First-principles data

r2SCAN run on Ti₅NbRh₄ (P4/mmm, no. 123) finished: real part of the relative permittivity at 633 nm = 1.0, imaginary part of the dielectric function at 633 nm = 17